DFT results

| formula | space group | system | functional | result |
|---|---|---|---|---|
| tetragonal scandium ruthenium silicide (Sc3Ru2Si) | P4/mmm | in the Sc3Ru2Ga lattice | DFT-r2SCAN | ab-plane electron-phonon resistivity at 300 K 7.615 micro-ohm cm; c-axis resistivity due to electron-phonon scattering at 300 K 21.42 micro-ohm cm; λep 0.222; mean free path of electrons at 300 K 16.25 nm |
| tetragonal La-In-Ag-Zn compound La6InAgZn4 | I4/mmm | -2.4% axial strain in the [001] direction | DFT-r2SCAN | unit-cell parameter a 5.413 Å; c 22.37 Å; crystal density 6.678 g cm⁻³; mean nearest-neighbor separation 3.264 Å; smallest first-neighbour distance of silver 3.372 Å; distance from Ag to its farthest first-shell neighbor 3.827 Å |